{"formula": "RP Sr4Hf3O10", "case": "unstressed", "xc": "r2SCAN+rVV10", "remark": "not checked against measurements; the Ruddlesden-Popper cell can't hold tilts that may lower it", "energy relative to 3 perovskite SrHfO3 + 1 rock-salt SrO [meV per formula unit]": 114.6}